First-principles data

[PBEsol] rock-salt rubidium hydride (space group Fm-3m), -3% biaxial strain in the (001) plane: density = 2.935 g/cm³, mean distance to the closest neighbouring atom = 2.865 Å, shortest bond length from Rb to its first coordination sphere = 2.865 Å, largest Rb–ligand distance in the first coordination shell = 2.981 Å, ε_⊥ (normal to the (001) plane) = 0.948 %; vs measured: unstrained RbH (cubic, Fm-3m): density = 2.6 g/cm³ (298 K)
[PBEsol] InScO3 (space group R32): density = 5.677 g/cm³, mean distance to the closest neighbouring atom = 2.092 Å, unit cell dimension a = 5.399 Å, lattice constant c = 14.45 Å, ⟨d⟩ from the Sc site to its 6 NNs = 2.123 Å
[PBEsol] Ta2YLaO8 (space group P2), -1% biaxial strain in the (010) plane: unit cell dimension a = 5.146 Å, b = 5.612 Å, lattice constant c = 5.325 Å, density = 7.806 g/cm³, mean distance to the closest neighbouring atom = 1.986 Å, shortest bond length from Ta to its first coordination sphere = 1.871 Å
[PBEsol] WVZr2Te8, free-standing 2D crystal (remark: not the ground state; doubtful): highest spin moment of any atom = 1.429 Bohr magnetons